DFT results

- Al4AsP3 (P-43m): DFT-PBE mean electron effective mass 0.30 m_e
- PdNiGe2 (010) (P2_1/m, No. 11), 3.5 Å film: DFT-PBEsol surface energy 1.3 J/m2
- WMo3N4 (P-6m2), neutral B interstitial, 32-atom cell: DFT-PBEsol largest shift of a host atom 0.171 Å
- In4GaSb5 (R3m), Te substituting for Sb (site 1 of 5), 6.67% Te: DFT-PBE density of states within about 0.4 eV of the Fermi level 0.126 states/eV per atom
- ScGaO3 (R3c, No. 161): DFT (LDA) (remark: doubtful: it includes the strain energy of another functional's geometry) formation energy -3.0 eV/atom
- ordered Sn0.5Si0.5 (100) (I-4m2, No. 119), 10.7 Å film: DFT-PBE computed band gap 0.0 eV
- 1T-TiSe2 (P-3m1, No. 164), sheet, 2 layers: LDA (VWN) density of states within about 0.2 eV of the Fermi level 0.298 states/eV per atom
- IrPt4 (001) (I4/m, No. 87), 3.9 Å film: DFT-PBE surface energy 2.0 J/m2
- ordered Mg0.75Cd0.25, (0001) film, about 10 Å thick, with Au for the outermost Cd: DFT-PBE computed band gap 0.0 eV
- Ruddlesden-Popper Ba2ZrO4 (001), 13.4 Å film: MACE-MPA-0 (machine-learned potential) surface energy 0.6 J/m2
- ordered MgGeAs0.5P1.5 (C2, No. 5): DFT-PBE density 3.222 g/cm³, mean distance to the nearest neighbour 2.420 Å, lattice constant a 12.32 Å, lattice constant b 5.832 Å, lattice constant c 5.877 Å, β of the conventional cell 118.0 °
- ScInGe2O7 (C2, No. 5): DFT-PBEsol formation energy -2.1 eV/atom
- InGaSbAs (P3m1), (11-20) surface, 4.2 Å film: MACE-MPA-0 (machine-learned potential) surface energy 0.3 J/m2
- Sn2GeC3Si4 (Cm, No. 8): DFT (LDA) volume 16 Å³/atom
- Sr2ZrSnO6 (100) (I4/m, No. 87), 8.7 Å film: HSE06@PBE ionization energy 7.3 eV
- ordered In0.25Al0.75N (P3m1, No. 156), neutral V_N center (site 1 of 8), 48-atom cell: DFT-PBEsol mean outward shift of the defect site's first shell of neighbours -0.012 Å, largest shift of a host atom 0.309 Å